DFT results

Si replacing C near the SiO2/4H-SiC interfaces on both polar faces (model 3) (site bound to 4 Si in 4H-SiC, 0.7 Å from interface 1, where its (0001) silicon face meets SiO2) was studied in DFT-r2SCAN (remark: one site in one model; shallow levels aren't counted), where its thermodynamically stable charge state over the entire 4H-SiC band gap equals 0.00 e.